DFT results

tetragonal platinum(II) sulfide, temperature: 300, mass of: S, mass: 20.0 by Boltzmann equation in r²SCAN, with S's mass set to 20 -> average lattice thermal conductivity at 300 K (BTE, r2SCAN) with the atomic mass of one element changed 71.29 W/mK, largest principal value of the r2SCAN BTE lattice thermal conductivity tensor at 300 K with the mass of one element artificially altered 72.41 W/mK, lattice thermal conductivity along the least conductive direction at 300 K (BTE, r2SCAN, one element's atomic mass modified) 69.05 W/mK, ratio of maximum to minimum directional lattice thermal conductivity at 300 K from the Boltzmann transport equation with r2SCAN and an altered atomic mass for one element 1.05, direction-averaged κL at 300 K without isotope scattering (r2SCAN phonon BTE, modified atomic mass for one element) 74.06 W/mK, average frequency-normalised phonon broadening at 300 K from Boltzmann transport in r2SCAN with a modified mass for one element 0.36 %
tetragonal BeGa2GeP4 [#121], temperature: 300, mass of: Be, mass: 130.0 by Boltzmann equation in r²SCAN+rVV10, with Be's mass set to 130 -> average lattice thermal conductivity at 300 K (BTE, r2SCAN) with the atomic mass of one element changed 40.21 W/mK, largest principal value of the r2SCAN BTE lattice thermal conductivity tensor at 300 K with the mass of one element artificially altered 40.60 W/mK, lattice thermal conductivity along the least conductive direction at 300 K (BTE, r2SCAN, one element's atomic mass modified) 39.44 W/mK, ratio of maximum to minimum directional lattice thermal conductivity at 300 K from the Boltzmann transport equation with r2SCAN and an altered atomic mass for one element 1.03, direction-averaged κL at 300 K without isotope scattering (r2SCAN phonon BTE, modified atomic mass for one element) 41.91 W/mK, average frequency-normalised phonon broadening at 300 K from Boltzmann transport in r2SCAN with a modified mass for one element 0.32 %
SrLa2Al2O7 [I4mm], temperature: 300, mass of: Sr, mass: 138.9 by Boltzmann equation in r²SCAN, with Sr's mass set to 138.9 -> average lattice thermal conductivity at 300 K (BTE, r2SCAN) with the atomic mass of one element changed 8.14 W/mK, largest principal value of the r2SCAN BTE lattice thermal conductivity tensor at 300 K with the mass of one element artificially altered 9.47 W/mK, lattice thermal conductivity along the least conductive direction at 300 K (BTE, r2SCAN, one element's atomic mass modified) 5.46 W/mK, ratio of maximum to minimum directional lattice thermal conductivity at 300 K from the Boltzmann transport equation with r2SCAN and an altered atomic mass for one element 1.74, direction-averaged κL at 300 K without isotope scattering (r2SCAN phonon BTE, modified atomic mass for one element) 8.15 W/mK, average frequency-normalised phonon broadening at 300 K from Boltzmann transport in r2SCAN with a modified mass for one element 2.03 %
CuAu-ordered AlGaN2 [#115], temperature: 300, grain: 20, mass of: Ga, mass: 27.0 by Boltzmann equation in r²SCAN, with Ga's mass set to 27 -> average lattice thermal conductivity at 300 K (BTE, r2SCAN) with the atomic mass of one element changed 236.60 W/mK, largest principal value of the r2SCAN BTE lattice thermal conductivity tensor at 300 K with the mass of one element artificially altered 239.83 W/mK, lattice thermal conductivity along the least conductive direction at 300 K (BTE, r2SCAN, one element's atomic mass modified) 230.12 W/mK, ratio of maximum to minimum directional lattice thermal conductivity at 300 K from the Boltzmann transport equation with r2SCAN and an altered atomic mass for one element 1.04, direction-averaged κL at 300 K without isotope scattering (r2SCAN phonon BTE, modified atomic mass for one element) 247.02 W/mK, average frequency-normalised phonon broadening at 300 K from Boltzmann transport in r2SCAN with a modified mass for one element 0.21 %
spinel MgRh2O4 [Fd-3m], temperature: 300, mass of: Rh, mass: 58.9 by Boltzmann equation in r²SCAN, with Rh's mass set to 58.9 -> average lattice thermal conductivity at 300 K (BTE, r2SCAN) with the atomic mass of one element changed 59.45 W/mK, largest principal value of the r2SCAN BTE lattice thermal conductivity tensor at 300 K with the mass of one element artificially altered 59.45 W/mK, lattice thermal conductivity along the least conductive direction at 300 K (BTE, r2SCAN, one element's atomic mass modified) 59.45 W/mK, ratio of maximum to minimum directional lattice thermal conductivity at 300 K from the Boltzmann transport equation with r2SCAN and an altered atomic mass for one element 1.00, direction-averaged κL at 300 K without isotope scattering (r2SCAN phonon BTE, modified atomic mass for one element) 60.21 W/mK, average frequency-normalised phonon broadening at 300 K from Boltzmann transport in r2SCAN with a modified mass for one element 0.42 %
rhombohedral CuNi4ScSn5Ti4 [#160], temperature: 300, mass of: Sn, mass: 72.6 by Boltzmann equation in r²SCAN, with Sn's mass set to 72.6 -> average lattice thermal conductivity at 300 K (BTE, r2SCAN) with the atomic mass of one element changed 12.19 W/mK, largest principal value of the r2SCAN BTE lattice thermal conductivity tensor at 300 K with the mass of one element artificially altered 12.91 W/mK, lattice thermal conductivity along the least conductive direction at 300 K (BTE, r2SCAN, one element's atomic mass modified) 10.76 W/mK, ratio of maximum to minimum directional lattice thermal conductivity at 300 K from the Boltzmann transport equation with r2SCAN and an altered atomic mass for one element 1.20, direction-averaged κL at 300 K without isotope scattering (r2SCAN phonon BTE, modified atomic mass for one element) 12.71 W/mK, average frequency-normalised phonon broadening at 300 K from Boltzmann transport in r2SCAN with a modified mass for one element 0.53 %
vaterite lutetium borate [#15], temperature: 300, mass of: Lu, mass: 45.0 by Boltzmann equation in r²SCAN, with Lu's mass set to 45 -> average lattice thermal conductivity at 300 K (BTE, r2SCAN) with the atomic mass of one element changed 6.57 W/mK, largest principal value of the r2SCAN BTE lattice thermal conductivity tensor at 300 K with the mass of one element artificially altered 8.15 W/mK, lattice thermal conductivity along the least conductive direction at 300 K (BTE, r2SCAN, one element's atomic mass modified) 5.65 W/mK, ratio of maximum to minimum directional lattice thermal conductivity at 300 K from the Boltzmann transport equation with r2SCAN and an altered atomic mass for one element 1.44, direction-averaged κL at 300 K without isotope scattering (r2SCAN phonon BTE, modified atomic mass for one element) 6.59 W/mK, average frequency-normalised phonon broadening at 300 K from Boltzmann transport in r2SCAN with a modified mass for one element 2.21 %
Al2WO6 [P42/mnm], temperature: 300, mass of: W, mass: 27.0 by Boltzmann equation in r²SCAN, with W's mass set to 27 -> average lattice thermal conductivity at 300 K (BTE, r2SCAN) with the atomic mass of one element changed 21.06 W/mK, largest principal value of the r2SCAN BTE lattice thermal conductivity tensor at 300 K with the mass of one element artificially altered 21.93 W/mK, lattice thermal conductivity along the least conductive direction at 300 K (BTE, r2SCAN, one element's atomic mass modified) 20.63 W/mK, ratio of maximum to minimum directional lattice thermal conductivity at 300 K from the Boltzmann transport equation with r2SCAN and an altered atomic mass for one element 1.06, direction-averaged κL at 300 K without isotope scattering (r2SCAN phonon BTE, modified atomic mass for one element) 21.21 W/mK, average frequency-normalised phonon broadening at 300 K from Boltzmann transport in r2SCAN with a modified mass for one element 1.31 %
orthorhombic IrReSi3 [#60], temperature: 300, mass of: Ir, mass: 102.9 by Boltzmann equation in r²SCAN, with Ir's mass set to 102.9 -> average lattice thermal conductivity at 300 K (BTE, r2SCAN) with the atomic mass of one element changed 6.37 W/mK, largest principal value of the r2SCAN BTE lattice thermal conductivity tensor at 300 K with the mass of one element artificially altered 7.59 W/mK, lattice thermal conductivity along the least conductive direction at 300 K (BTE, r2SCAN, one element's atomic mass modified) 5.49 W/mK, ratio of maximum to minimum directional lattice thermal conductivity at 300 K from the Boltzmann transport equation with r2SCAN and an altered atomic mass for one element 1.38, direction-averaged κL at 300 K without isotope scattering (r2SCAN phonon BTE, modified atomic mass for one element) 6.42 W/mK, average frequency-normalised phonon broadening at 300 K from Boltzmann transport in r2SCAN with a modified mass for one element 1.50 %
triclinic Au3CuO6 [#1], temperature: 300, mass of: Au, mass: 63.5 by Boltzmann equation in r²SCAN, with Au's mass set to 63.5 -> average lattice thermal conductivity at 300 K (BTE, r2SCAN) with the atomic mass of one element changed 31.99 W/mK, largest principal value of the r2SCAN BTE lattice thermal conductivity tensor at 300 K with the mass of one element artificially altered 42.50 W/mK, lattice thermal conductivity along the least conductive direction at 300 K (BTE, r2SCAN, one element's atomic mass modified) 17.36 W/mK, ratio of maximum to minimum directional lattice thermal conductivity at 300 K from the Boltzmann transport equation with r2SCAN and an altered atomic mass for one element 2.45, direction-averaged κL at 300 K without isotope scattering (r2SCAN phonon BTE, modified atomic mass for one element) 32.27 W/mK, average frequency-normalised phonon broadening at 300 K from Boltzmann transport in r2SCAN with a modified mass for one element 0.52 %
post-perovskite CaO3Pt, temperature: 300, mass of: Pt, mass: 103.0 by Boltzmann equation in r²SCAN, with Pt's mass set to 103 -> average lattice thermal conductivity at 300 K (BTE, r2SCAN) with the atomic mass of one element changed 26.77 W/mK, largest principal value of the r2SCAN BTE lattice thermal conductivity tensor at 300 K with the mass of one element artificially altered 45.03 W/mK, lattice thermal conductivity along the least conductive direction at 300 K (BTE, r2SCAN, one element's atomic mass modified) 13.21 W/mK, ratio of maximum to minimum directional lattice thermal conductivity at 300 K from the Boltzmann transport equation with r2SCAN and an altered atomic mass for one element 3.41, direction-averaged κL at 300 K without isotope scattering (r2SCAN phonon BTE, modified atomic mass for one element) 27.24 W/mK, average frequency-normalised phonon broadening at 300 K from Boltzmann transport in r2SCAN with a modified mass for one element 0.68 %
tetragonal O4PaY [#141], temperature: 300, mass of: Y, mass: 231.0 by Boltzmann equation in r²SCAN, with Y's mass set to 231 -> average lattice thermal conductivity at 300 K (BTE, r2SCAN) with the atomic mass of one element changed 9.60 W/mK, largest principal value of the r2SCAN BTE lattice thermal conductivity tensor at 300 K with the mass of one element artificially altered 10.02 W/mK, lattice thermal conductivity along the least conductive direction at 300 K (BTE, r2SCAN, one element's atomic mass modified) 9.39 W/mK, ratio of maximum to minimum directional lattice thermal conductivity at 300 K from the Boltzmann transport equation with r2SCAN and an altered atomic mass for one element 1.07, direction-averaged κL at 300 K without isotope scattering (r2SCAN phonon BTE, modified atomic mass for one element) 9.60 W/mK, average frequency-normalised phonon broadening at 300 K from Boltzmann transport in r2SCAN with a modified mass for one element 2.44 %
cubic Be3Se4Zn [#215], temperature: 300, mass of: Zn, mass: 24.3 by Boltzmann equation in r²SCAN, with Zn's mass set to 24.3 -> average lattice thermal conductivity at 300 K (BTE, r2SCAN) with the atomic mass of one element changed 46.23 W/mK, largest principal value of the r2SCAN BTE lattice thermal conductivity tensor at 300 K with the mass of one element artificially altered 46.23 W/mK, lattice thermal conductivity along the least conductive direction at 300 K (BTE, r2SCAN, one element's atomic mass modified) 46.23 W/mK, ratio of maximum to minimum directional lattice thermal conductivity at 300 K from the Boltzmann transport equation with r2SCAN and an altered atomic mass for one element 1.00, direction-averaged κL at 300 K without isotope scattering (r2SCAN phonon BTE, modified atomic mass for one element) 57.75 W/mK, average frequency-normalised phonon broadening at 300 K from Boltzmann transport in r2SCAN with a modified mass for one element 0.46 %
triclinic GaN4O2PSi2 [#1], temperature: 300, mass of: Si, mass: 50.4 by Boltzmann equation in r²SCAN, with Si's mass set to 50.4 -> average lattice thermal conductivity at 300 K (BTE, r2SCAN) with the atomic mass of one element changed 41.59 W/mK, largest principal value of the r2SCAN BTE lattice thermal conductivity tensor at 300 K with the mass of one element artificially altered 45.86 W/mK, lattice thermal conductivity along the least conductive direction at 300 K (BTE, r2SCAN, one element's atomic mass modified) 35.33 W/mK, ratio of maximum to minimum directional lattice thermal conductivity at 300 K from the Boltzmann transport equation with r2SCAN and an altered atomic mass for one element 1.30, direction-averaged κL at 300 K without isotope scattering (r2SCAN phonon BTE, modified atomic mass for one element) 42.10 W/mK, average frequency-normalised phonon broadening at 300 K from Boltzmann transport in r2SCAN with a modified mass for one element 0.59 %
chalcopyrite zinc silicon nitride, temperature: 300, mass of: Si, mass: 65.4 by Boltzmann equation in r²SCAN, with Si's mass set to 65.4 -> average lattice thermal conductivity at 300 K (BTE, r2SCAN) with the atomic mass of one element changed 60.32 W/mK, largest principal value of the r2SCAN BTE lattice thermal conductivity tensor at 300 K with the mass of one element artificially altered 65.46 W/mK, lattice thermal conductivity along the least conductive direction at 300 K (BTE, r2SCAN, one element's atomic mass modified) 57.74 W/mK, ratio of maximum to minimum directional lattice thermal conductivity at 300 K from the Boltzmann transport equation with r2SCAN and an altered atomic mass for one element 1.13, direction-averaged κL at 300 K without isotope scattering (r2SCAN phonon BTE, modified atomic mass for one element) 64.18 W/mK, average frequency-normalised phonon broadening at 300 K from Boltzmann transport in r2SCAN with a modified mass for one element 0.69 %
2H-tungsten disulfide [#194], temperature: 300, mass of: S, mass: 127.6 by Boltzmann equation in r²SCAN+rVV10, with S's mass set to 127.6 -> average lattice thermal conductivity at 300 K (BTE, r2SCAN) with the atomic mass of one element changed 42.73 W/mK, largest principal value of the r2SCAN BTE lattice thermal conductivity tensor at 300 K with the mass of one element artificially altered 62.62 W/mK, lattice thermal conductivity along the least conductive direction at 300 K (BTE, r2SCAN, one element's atomic mass modified) 2.97 W/mK, ratio of maximum to minimum directional lattice thermal conductivity at 300 K from the Boltzmann transport equation with r2SCAN and an altered atomic mass for one element 21.12, direction-averaged κL at 300 K without isotope scattering (r2SCAN phonon BTE, modified atomic mass for one element) 43.81 W/mK, average frequency-normalised phonon broadening at 300 K from Boltzmann transport in r2SCAN with a modified mass for one element 0.23 %
tetragonal AgAuGa2Te4 [#82], temperature: 300, mass of: Au, mass: 107.9 by Boltzmann equation in r²SCAN+rVV10, with Au's mass set to 107.9 -> average lattice thermal conductivity at 300 K (BTE, r2SCAN) with the atomic mass of one element changed 0.73 W/mK, largest principal value of the r2SCAN BTE lattice thermal conductivity tensor at 300 K with the mass of one element artificially altered 0.77 W/mK, lattice thermal conductivity along the least conductive direction at 300 K (BTE, r2SCAN, one element's atomic mass modified) 0.66 W/mK, ratio of maximum to minimum directional lattice thermal conductivity at 300 K from the Boltzmann transport equation with r2SCAN and an altered atomic mass for one element 1.16, direction-averaged κL at 300 K without isotope scattering (r2SCAN phonon BTE, modified atomic mass for one element) 0.74 W/mK, average frequency-normalised phonon broadening at 300 K from Boltzmann transport in r2SCAN with a modified mass for one element 6.93 %
Be2SeS [P-4m2], temperature: 300, mass of: Be, mass: 37.2 by Boltzmann equation in r²SCAN, with Be's mass set to 37.2 -> average lattice thermal conductivity at 300 K (BTE, r2SCAN) with the atomic mass of one element changed 41.90 W/mK, largest principal value of the r2SCAN BTE lattice thermal conductivity tensor at 300 K with the mass of one element artificially altered 44.90 W/mK, lattice thermal conductivity along the least conductive direction at 300 K (BTE, r2SCAN, one element's atomic mass modified) 35.90 W/mK, ratio of maximum to minimum directional lattice thermal conductivity at 300 K from the Boltzmann transport equation with r2SCAN and an altered atomic mass for one element 1.25, direction-averaged κL at 300 K without isotope scattering (r2SCAN phonon BTE, modified atomic mass for one element) 44.59 W/mK, average frequency-normalised phonon broadening at 300 K from Boltzmann transport in r2SCAN with a modified mass for one element 0.43 %
AgInTeSe [I212121], temperature: 300, mass of: Se, mass: 127.6 by Boltzmann equation in r²SCAN, with Se's mass set to 127.6 -> average lattice thermal conductivity at 300 K (BTE, r2SCAN) with the atomic mass of one element changed 0.91 W/mK, largest principal value of the r2SCAN BTE lattice thermal conductivity tensor at 300 K with the mass of one element artificially altered 0.93 W/mK, lattice thermal conductivity along the least conductive direction at 300 K (BTE, r2SCAN, one element's atomic mass modified) 0.88 W/mK, ratio of maximum to minimum directional lattice thermal conductivity at 300 K from the Boltzmann transport equation with r2SCAN and an altered atomic mass for one element 1.06, direction-averaged κL at 300 K without isotope scattering (r2SCAN phonon BTE, modified atomic mass for one element) 0.91 W/mK, average frequency-normalised phonon broadening at 300 K from Boltzmann transport in r2SCAN with a modified mass for one element 6.46 %
tetragonal As2Be3SiTe2 [#115], temperature: 300, mass of: Be, mass: 69.7 by Boltzmann equation in r²SCAN+rVV10, with Be's mass set to 69.7 -> average lattice thermal conductivity at 300 K (BTE, r2SCAN) with the atomic mass of one element changed 27.54 W/mK, largest principal value of the r2SCAN BTE lattice thermal conductivity tensor at 300 K with the mass of one element artificially altered 31.50 W/mK, lattice thermal conductivity along the least conductive direction at 300 K (BTE, r2SCAN, one element's atomic mass modified) 19.61 W/mK, ratio of maximum to minimum directional lattice thermal conductivity at 300 K from the Boltzmann transport equation with r2SCAN and an altered atomic mass for one element 1.61, direction-averaged κL at 300 K without isotope scattering (r2SCAN phonon BTE, modified atomic mass for one element) 28.57 W/mK, average frequency-normalised phonon broadening at 300 K from Boltzmann transport in r2SCAN with a modified mass for one element 0.33 %
cubic BaGeHgSr [#216], temperature: 300, mass of: Hg, mass: 65.4 by Boltzmann equation in r²SCAN, with Hg's mass set to 65.4 -> average lattice thermal conductivity at 300 K (BTE, r2SCAN) with the atomic mass of one element changed 0.87 W/mK, largest principal value of the r2SCAN BTE lattice thermal conductivity tensor at 300 K with the mass of one element artificially altered 0.87 W/mK, lattice thermal conductivity along the least conductive direction at 300 K (BTE, r2SCAN, one element's atomic mass modified) 0.87 W/mK, ratio of maximum to minimum directional lattice thermal conductivity at 300 K from the Boltzmann transport equation with r2SCAN and an altered atomic mass for one element 1.00, direction-averaged κL at 300 K without isotope scattering (r2SCAN phonon BTE, modified atomic mass for one element) 0.87 W/mK, average frequency-normalised phonon broadening at 300 K from Boltzmann transport in r2SCAN with a modified mass for one element 4.32 %
2H-tungsten ditelluride [#194], temperature: 300, mass of: Te, mass: 111.4 by Boltzmann equation in r²SCAN+rVV10, with Te's mass set to 111.4 (remark: relaxed again to a c axis 7% shorter than its try's) -> average lattice thermal conductivity at 300 K (BTE, r2SCAN) with the atomic mass of one element changed 19.23 W/mK, largest principal value of the r2SCAN BTE lattice thermal conductivity tensor at 300 K with the mass of one element artificially altered 27.63 W/mK, lattice thermal conductivity along the least conductive direction at 300 K (BTE, r2SCAN, one element's atomic mass modified) 2.44 W/mK, ratio of maximum to minimum directional lattice thermal conductivity at 300 K from the Boltzmann transport equation with r2SCAN and an altered atomic mass for one element 11.34, direction-averaged κL at 300 K without isotope scattering (r2SCAN phonon BTE, modified atomic mass for one element) 19.93 W/mK, average frequency-normalised phonon broadening at 300 K from Boltzmann transport in r2SCAN with a modified mass for one element 0.30 %
hexagonal KN12Si6TaW2 [#189], temperature: 300, mass of: K, mass: 85.5 by Boltzmann equation in r²SCAN, with K's mass set to 85.5 -> average lattice thermal conductivity at 300 K (BTE, r2SCAN) with the atomic mass of one element changed 80.47 W/mK, largest principal value of the r2SCAN BTE lattice thermal conductivity tensor at 300 K with the mass of one element artificially altered 119.85 W/mK, lattice thermal conductivity along the least conductive direction at 300 K (BTE, r2SCAN, one element's atomic mass modified) 1.70 W/mK, ratio of maximum to minimum directional lattice thermal conductivity at 300 K from the Boltzmann transport equation with r2SCAN and an altered atomic mass for one element 70.34, direction-averaged κL at 300 K without isotope scattering (r2SCAN phonon BTE, modified atomic mass for one element) 86.62 W/mK, average frequency-normalised phonon broadening at 300 K from Boltzmann transport in r2SCAN with a modified mass for one element 0.25 %
Ca2ZnSiTe [P63/mmc], temperature: 300, mass of: Zn, mass: 24.3 by Boltzmann equation in r²SCAN, with Zn's mass set to 24.3 (remark: without scattering by electrons) -> average lattice thermal conductivity at 300 K (BTE, r2SCAN) with the atomic mass of one element changed 4.69 W/mK, largest principal value of the r2SCAN BTE lattice thermal conductivity tensor at 300 K with the mass of one element artificially altered 5.28 W/mK, lattice thermal conductivity along the least conductive direction at 300 K (BTE, r2SCAN, one element's atomic mass modified) 3.49 W/mK, ratio of maximum to minimum directional lattice thermal conductivity at 300 K from the Boltzmann transport equation with r2SCAN and an altered atomic mass for one element 1.51, direction-averaged κL at 300 K without isotope scattering (r2SCAN phonon BTE, modified atomic mass for one element) 4.86 W/mK, lattice thermal conductivity along the a axis at 300 K from the Boltzmann transport equation in r2SCAN with the atomic mass of one element changed 5.28 W/mK